At the r2SCAN meta-GGA level, TiTa2Nb2N5 (space group #160) shows a near-Fermi-level density of states (DOS, window half-width ≈ 0.2 eV) of 0.433 states/eV per atom.